At the GGA-PBEsol level, a (100)-oriented WFeCo$_2$P$_2$ surface in #31 (7.2 Å film) shows a magnetization M of 0.26 Bohr magnetons per atom.

According to GGA-PBEsol, a substitutional Cl impurity at the S site ($\mathrm{Cl_{S}}$) in a sheet of HfSnS$_2$Se$_2$ (25% Cl) (remark: doubtful) has a WF of 5.17 eV.

According to LDA, a (11$\bar{2}$0)-oriented ScGaN$_2$ surface in #166 (4.7 Å film) has an ionisation energy of 4.17 eV.

According to PET-OMat-S (machine-learned potential), the (11-20) surface of NiFe in P-6m2 (4.9 Å film) has a surface energy γ of 2.39 J m⁻².